First-principles data

We ran PET-OMat-S (machine-learned potential) on Pt2Ni3Cu5 (space group #12) and found that its bulk modulus is 184 GPa.